r²SCAN on HSE06 geometries gives the (Be_Si + Ga_Si) complex in 4H-carborundum (4H polytype, charge 0, spin 1/2, on the hexagonal site of Si and the hexagonal site of Si, about C1 symmetry, nucleus: Si with 4 C at 1.85 to 1.91 Å, 1.85 Å from the atom with the most spin) (remark: not fully relaxed; probably depends on the cell's size) a ∫(ρ↑ − ρ↓) dV over the atom's Voronoi cell of 0.002 electrons. PBEsol on HSE06 geometries gives the (Si_Hf + Si_Hf) complex in hafnium(IV) oxide in Pca21 (charge -1, spin 1/2, about C1 symmetry, nucleus: Si with 3 O at 1.65 to 1.69 Å, part of the defect and with the most spin) (remark: this charge is never the stable one; the electron may be partly the host's own) a ∫(ρ↑ − ρ↓) dV over the atom's Voronoi cell of 0.572 electrons.